Task: estimate the r2SCAN+rVV10 result for HgZnTe2 in Cm.
Answer: ΔH$_f$ -0.34 eV atom⁻¹

Task: estimate the r²SCAN result for trigonal NaNiIO$_6$ in #149.
Answer: powder SHG coefficient 10.1 pm/V, largest nonlinear optical coefficient d with fundamental and second harmonic polarised in the same direction 14.6 pm/V and Miller's delta 0.178 pm/V

Task: estimate the r²SCAN result for orthorhombic KNaGeO$_3$ in #33 (at 300 K).
Answer: cubic anharmonicity of the forces at classical thermal amplitudes as a percentage of the harmonic term 18, four-phonon percentage of the total scattering rate of heat-carrying phonons 16 and coherences' conductivity κ$_C$ as a percentage of total lattice thermal conductivity 27

Q: What does r2SCAN + SOC give for monoclinic PdS$_2$ in #12 (remark: The undoped crystal's own electrons and holes change the coefficient by 10 μV/K or more up to 10¹⁹ per cm³ at 300 K, up to 10²⁰ at 600 K and up to 10²⁰ at 900 K, and the second set's often at heavier doping and lower temperature too. Those values, of which some even have their sign reversed, hang on the gap, and on giving electrons and holes the same relaxation time. r2SCAN usually makes a gap too narrow. HSE06 gives these bands a gap of 0.84 eV)?
A: The σ$_3$/τ (undoped, 300 K) is 0.11 ×10¹⁸ per Ω m s, the σ$_3$/τ (undoped, 600 K) is 1.5 ×10¹⁸ per Ω m s and the σ$_3$/τ (undoped, 900 K) is 4.3 ×10¹⁸ per Ω m s.

Task: estimate the HSE06 + SOC result for trigonal Hf$_2$SeS$_3$ in #164.
Answer: intrinsic conductivity per unit relaxation time (σ/τ) at T = 900 K 0.0012 ×10¹⁸ per Ω m s

Q: What does HSE06 + SOC give for electrons in monoclinic Ba$_2$TiOF$_6$ in #9?
A: The max. power factor/τ (T = 300 K) is 24 ×10¹⁰ W/(m K² s), the max. power factor/τ (T = 600 K) is 28 ×10¹⁰ W/(m K² s) and the max. power factor/τ (T = 900 K) is 30 ×10¹⁰ W/(m K² s).

Q: What does r²SCAN give for monoclinic Mg$_7$Al$_{22}$O$_{40}$ in #8?
A: The dimensionless Fröhlich coupling strength for electrons is 2.33, the electron polaron binding energy is 237 meV, the polaron mass for electrons is 1.2 m0, the hole Fröhlich coupling constant is 7.23 and the mean longitudinal optical phonon energy is 98 meV.

Q: What does r²SCAN give for tetragonal Ba$_2$CuSi$_2$O$_7$ in #113?
A: The mean Ba on-site force constant is 103 N/m, the mean Cu on-site force constant is 164 N/m, the mean Si on-site force constant is 723 N/m and the mean O on-site force constant is 275 N/m.

Task: estimate the r2SCAN+rVV10 and r2SCAN result for monoclinic Se$_2$O$_5$ in #14.
Answer: dimensionless Fröhlich coupling strength for electrons 4.27, electron polaron binding energy 248 meV, hole Fröhlich coupling constant 4.50, hole polaron binding energy 265 meV, hole-polaron mass m$_{pol}$ 8.5 m0 and mean longitudinal optical phonon energy 56 meV

Q: What does r²SCAN give for tetragonal La$_2$NHTe in #119?
A: The vib. free energy (50 K) is 61 meV atom⁻¹, the vib. free energy (100 K) is 57 meV atom⁻¹, the vib. free energy (200 K) is 40 meV atom⁻¹, the vib. free energy (298 K) is 14 meV atom⁻¹, the vib. free energy (600 K) is -102 meV atom⁻¹ and the vib. free energy (1000 K) is -310 meV atom⁻¹.

Q: What does r²SCAN give for trigonal GaSiAsSe in #156?
A: The ordinary refractive index is 3.010 and the index of refraction for c-polarized light is 2.521.

Task: estimate the HSE06 + SOC result for holes in monoclinic SrYScTe$_4$ in #10.
Answer: peak thermoelectric power factor per relaxation time at 300 K for a thermopower magnitude of 100 μV/K or more 2.7 ×10¹⁰ W/(m K² s) and peak thermoelectric power factor per relaxation time at 600 K for a thermopower magnitude of 100 μV/K or more 8.9 ×10¹⁰ W/(m K² s)

Task: estimate the r²SCAN result for Ba3Sc2TeO9 in P63mc.
Answer: ordinary refractive index 1.996 and index of refraction for c-polarized light 1.984

Q: What does r²SCAN give for rhombohedral RbYbO$_2$ in #166?
A: The distance to the convex hull is 0.0 meV atom⁻¹, the cohesion energy is 4.82 eV atom⁻¹, the theoretical density is 7.35 g cm⁻³ and the energy of formation including the spin-orbit interaction is -2.739 eV atom⁻¹.
In experiments on it, the density is 7.4 g/cm³.

Q: What does r²SCAN give for rhombohedral CaSi(BO$_3$)$_2$ in #148?
A: The ε$_s$ is 8.4.

Task: estimate the r2SCAN and PBEsol+U result for Sr2Cu2CoO2Se2 in I4/mmm.
Answer: ε$_s$ 19.1

Q: What does r2SCAN + SOC give for ZnAl2B28 in P1 (remark: The undoped crystal's own electrons and holes change the coefficient by 10 μV/K or more up to 10¹⁹ per cm³ at 900 K, and the second set's often at heavier doping and lower temperature too. Those values hang on the gap, and on giving electrons and holes the same relaxation time. r2SCAN usually makes a gap too narrow. HSE06 gives these bands a gap of 1.27 eV)?
A: The intrinsic conductivity per unit relaxation time (σ/τ) at T = 600 K is 0.0030 ×10¹⁸ per Ω m s and the intrinsic conductivity per unit relaxation time (σ/τ) at T = 900 K is 0.070 ×10¹⁸ per Ω m s.

Q: What does HSE06 + SOC give for orthorhombic Sr$_2$C$_3$ in #43?
A: The intrinsic conductivity per unit relaxation time (σ/τ) at T = 900 K is 0.00034 ×10¹⁸ per Ω m s.

Q: What does r²SCAN give for tetragonal CaIr$_2$Ge$_2$ in #139?
A: The a-axis resistivity at 300 K is 20 μΩ·cm and the ρ (I ∥ c) at 300 K is 11 μΩ·cm.

Q: What does r²SCAN give for stannite-type Cu$_2$HgSnSe$_4$?
A: The pressure dependence ∂ν$_i$/∂P of the highest-frequency vibration is 5.5 cm-1/GPa, the mode Grüneisen parameter γ(ω$_{max}$) is 1.45, the γ$_{min}$ for phonon modes with ω ≥ 50 cm-1 is -0.6 and the bulk modulus is 60 GPa.

Task: estimate the HSE06 result for Sr3O(CO4) in I4/mcm.
Answer: ion-clamped dielectric constant 3.23, index of refraction 1.80, linear birefringence 0.006, sub-bandgap reflectance 0.081 and α$_e$ 11.8 Å³ per formula unit

Task: estimate the HSE06 + SOC result for holes in Zn2Sn2SbAs3 in C2.
Answer: thermopower at 600 K for a doping level of 1e+18 cm⁻³ 472 uV/K, thermopower at 600 K for a doping level of 1e+19 cm⁻³ 295 uV/K, thermopower at 600 K for a doping level of 1e+20 cm⁻³ 147 uV/K and thermopower at 600 K for a doping level of 1e+21 cm⁻³ 62 uV/K

Q: What does r²SCAN give for triclinic K$_3$BiO$_4$ in #2?
A: The mass-specific isochoric heat capacity at 298 K is 0.445 J/g·K.

Q: What does r²SCAN give for orthorhombic LiBF$_4$·H$_2$O in #52 (remark: has imaginary modes)?
A: The softest phonon mode frequency (negative if unstable) is -22 1/cm, the highest phonon frequency ω$_{max}$ is 3773 1/cm and the highest LO phonon frequency at Γ is 3773 1/cm.